WV2S2Se4 (P3m1) by N12 (remark: doubtful: it includes the strain energy of another functional's geometry) → formation energy from the elements -0.72 eV per atom
Mg4Cd4S7Se (P3m1, trigonal) by DFT-r2SCAN → formation energy from the elements -1.20 eV per atom
SnZnSeTe (Cc, monoclinic) by DFT-r2SCAN (remark: doubtful: it relaxed to a cell whose proportions differ from the given one's by over 8%) → formation energy from the elements -0.41 eV per atom
La2NiLiSn4 (Amm2, orthorhombic) by PET-OMat-S (machine-learned potential) → formation energy from the elements -0.65 eV per atom
Rb2Li2ZrSe4 (C222, orthorhombic) by DFT-PBEsol → formation energy from the elements -1.28 eV per atom
Rb2KCu3Sb2 (R-3m, rhombohedral) by DFT-r2SCAN → formation energy from the elements -0.27 eV per atom
TlSbSeTe (R3m, rhombohedral) by PET-OMAD-S (machine-learned potential) → formation energy from the elements -0.26 eV per atom
Pb4S3Se (Pmm2) by PET-OMat-S (machine-learned potential) (remark: doubtful: it includes the strain energy of another functional's geometry) → formation energy from the elements -0.50 eV per atom
Ir2AgCuAl2 (P4mm, tetragonal) by DFT-PBEsol → formation energy from the elements -0.35 eV per atom
C7H6N4Se (P-1, triclinic) by DFT (LDA) (remark: doubtful: it includes the strain energy of another functional's geometry) → formation energy from the elements 0.06 eV per atom
ZrRu5Si4 (P4/mmm) by optB88-vdW (remark: doubtful: it includes the strain energy of another functional's geometry) → formation energy from the elements -0.42 eV per atom
CaGd3Cd12 (P-6m2, hexagonal) by DFT-r2SCAN → formation energy from the elements -0.29 eV per atom
Gd2WO6 (I-42m) by DFT-PBEsol → formation energy from the elements -2.99 eV per atom; vs measured: Gd2WO6 (C2/c): formation enthalpy -2824 kJ/mol
LaCrO4 (I4_1/a, tetragonal) by DFT-PBEsol → formation energy from the elements -2.66 eV per atom
Ba2CaSe3 (P-3m1) by DFT-PBEsol → formation energy from the elements -2.03 eV per atom
Ag2UF8 (I4/mmm, tetragonal) by LAK (remark: doubtful: it includes the strain energy of another functional's geometry) → formation energy from the elements -2.84 eV per atom
Hf6VSb2 (P-62m, hexagonal) by BLYP (remark: doubtful: it includes the strain energy of another functional's geometry) → formation energy from the elements -0.18 eV per atom
KIn3As2Se2 (P-4m2, tetragonal) by DFT-r2SCAN → formation energy from the elements -0.69 eV per atom
CuPbF6 (P-31c, trigonal) by DFT-PBEsol → formation energy from the elements -1.73 eV per atom
Ti2RhAl3 (Cmmm) by MACE-MPA-0 (machine-learned potential) → formation energy from the elements -0.60 eV per atom
Mn2NiAl3 (P4/mmm, tetragonal) by rSCAN (remark: doubtful: it includes the strain energy of another functional's geometry) → formation energy from the elements -0.45 eV per atom
VCrIr6 (P4/mmm, tetragonal) by DFT (LDA) → formation energy from the elements -0.33 eV per atom
PuRh3 (Pm-3m) by DFT-r2SCAN (remark: doubtful) → formation energy from the elements 0.03 eV per atom; vs measured: formation enthalpy -198 kJ/mol (298 K, Knudsen effusion mass spectrometry)
La3CdO4 (Pm-3m, cubic) by DFT-HSE06 (remark: doubtful: it includes the strain energy of another functional's geometry) → formation energy from the elements -2.38 eV per atom
MoAu5 (P2/m, monoclinic) by DFT-HSE06 (remark: doubtful: it includes the strain energy of another functional's geometry) → formation energy from the elements 0.25 eV per atom
SnGe3 (P3m1, trigonal) by DFT-r2SCAN → formation energy from the elements 0.10 eV per atom
K4Co7O16 (P2_1, monoclinic) by vdW-DF2 → formation energy from the elements -1.36 eV per atom
pseudobrookite-type Ga2TiO5 by DFT (LDA) (remark: doubtful: it includes the strain energy of another functional's geometry) → formation energy from the elements -2.58 eV per atom
RuNiPtTi (F-43m) by SOGGA → formation energy from the elements -0.22 eV per atom
K3CrO8 (I-42m) by AM05 → formation energy from the elements -1.13 eV per atom
Y4IrTe3 (Cmmm, orthorhombic), ordered variant in Imma by PET-OMAD-S (machine-learned potential) → formation energy from the elements -1.22 eV per atom
TaIrGe (P-43m, cubic) by r²SCAN+SOC → formation energy from the elements -0.39 eV per atom